Calculated properties

α-cristobalite SiO2(101) with 4.9 single silanols per nm², etch step (*O)3SnF + HF(g) + H2O(g) → (*O)2SnF2···*OH + H2O(g) (HF adding across the Sn-O back bond, with H2O as the proton's relay; Sn in place of the reacting Si atom), 1.63 nm² cell | r2SCAN+rVV10 (remark: this method missed its lab check on barriers; no saddle was found; the barrier from the intact adsorbed state is unknown) | reaction barrier relative to the initial structure of the pathway 0.00 eV | effective barrier (largest energy rise from an earlier to a later state along the pathway, including desorption) 0.88 eV
clean TiN(100) surface, reaction [C2H3O2]* + MoF6 → F* + [C2H3O2]MoF5* at a full inhibitor layer of acetic acid (bound by AcOH → C2H3O2* + ½ H2; 5.6 per nm²), lateral cell area: 1.78 nm² | rev-vdW-DF2//r2SCAN+rVV10 (remark: not checked against measurements; from a constrained structure, not a true saddle; its electronic state is in doubt; the adsorbed precursor is ionized, so this holds only at about one per cell) | E_TS − E_IS, with the adsorbed state as initial state (IS) 0.97 eV
β-Si3N4(0001) with 6.0 NH2 and 6.0 NH per nm², reaction N-H* + AlCl3 → N-AlCl2* + HCl (first ligand exchange), 1.50 nm² cell | ωB97M-V//r2SCAN+rVV10 (remark: r2SCAN+rVV10 missed its lab check on barriers; the saddle may be that of another motion) | surface reaction barrier from the adsorbed reactant, E_act 1.39 eV | apparent barrier referenced to separated reactants -0.98 eV | reverse barrier from an intermediate 0.19 eV | overall reaction barrier, maximum energy rise from any state to a subsequent state, including product desorption 1.74 eV
Si(110), with one H on each top Si atom, etch step (*Si)(*SiH)2SiH + HF(g) + H2O(g) → (*SiH)2SiHF + *SiH + H2O(g) (HF breaking the Si-Si back bond, with H2O as the proton's relay), 1.25 nm² cell | RPBE//r2SCAN+rVV10 (remark: r2SCAN+rVV10 missed its lab check on barriers; a higher saddle may lie on the way; the saddle covers only part of the step) | E(TS) − E(adsorbed reactants) 2.10 eV | ΔE‡ measured from the separated reactants 1.83 eV | E_a,rev (from adsorbed products) 2.18 eV
otherwise clean Si(001)-2×1, with its top layer of Ge, reaction CH(CH3)2* → H* + C3H6(g) (β-hydride elimination; the group's β H atom goes to a surface Ge atom that is two bonds from its site) at the two atoms of one dimer (Ge-CH(CH3)2 and Ge-H), periodic cell with a 2.36 nm² cross section | RPBE//r2SCAN+rVV10 (remark: not checked against measurements; a spin crossing wasn't calculated; a state with two lone dangling bonds may have a lower, spin-polarized form) | barrier height ΔE‡ 1.75 eV | activation barrier for the reverse reaction, starting from the adsorbed products 0.63 eV | effective barrier with desorption included (largest climb from any state to a later one along the reaction path) 1.75 eV
amorphous HfO2 surface bearing 6.7 OH groups per nm², reaction O-[C4H12NSi]* + Hf(OtBu)4 → O-Hf(OtBu)3* + [C4H12NSi]OtBu (Hf(OtBu)4 = tetrakis(tert-butoxo)hafnium) at a full inhibitor layer of bis(dimethylamino)dimethylsilane (bound by SiMe2(NMe2)2 + H* → SiC4H12N* + C2H7N; 1.7 per nm²), lateral cell area: 1.19 nm² | rev-vdW-DF2//r2SCAN+rVV10 (remark: not checked against measurements; crowded by its periodic images; from a constrained structure, not a true saddle; one patch of a glass that a learned potential made) | E_TS − E_IS, with the adsorbed state as initial state (IS) 2.58 eV
Ge(110), with one H on each top Ge atom, etch step (*Ge)(*GeH)2GeH + HF(g) + HF(g) → (*Ge)(*GeH)2GeF + HF(g) + H2(g) (HF replacing H, with a second HF as the proton's relay), 1.36 nm² cell | HSE06-D3(BJ)//r2SCAN+rVV10 with a ωB97M-V cluster correction (remark: r2SCAN+rVV10 missed its lab check on barriers) | E(TS) − E(adsorbed reactants) 1.53 eV | ΔE‡ measured from the separated reactants 1.10 eV | E_a,rev (from adsorbed products) 1.88 eV
hydrogen-covered silicon (001) 2×1 surface, reaction H* + H* → H2(g) (recombinative desorption) at the two atoms of one dimer (Si-H and C-H), 2.36 nm² slab cell | ωB97M-V//r2SCAN+rVV10 (remark: r2SCAN+rVV10 missed its lab check on barriers) | forward reaction barrier, E_a,fwd 3.28 eV | E_a,rev (from adsorbed products) 0.89 eV
LaF3(0001), ligand transfer F* + Hhfac → hfac* + HF, which hands hfac to a top La atom (originally bonded to 9 F), lateral cell area of 1.33 nm² | ωB97M-V//r2SCAN+rVV10 (remark: r2SCAN+rVV10 missed its lab check on barriers; the barrier may be largely the molecule's release from another site; the saddle may be that of another motion) | forward activation barrier starting from the adsorbed reactant 0.85 eV | energy of the TS referenced to the separated reactants -0.42 eV | reverse activation barrier relative to the adsorbed products 0.00 eV
Ru(0001), with a full layer of H in fcc hollows, reaction MoO2Cl2 → MoO2Cl* + Cl*, 1.01 nm² cell | optB88-vdW//r2SCAN+rVV10 (remark: r2SCAN+rVV10 missed its lab check on barriers; a lower path may exist) | E_TS − E_IS, with the adsorbed state as initial state (IS) 1.07 eV | transition-state energy referenced to the reactants at infinite separation 0.57 eV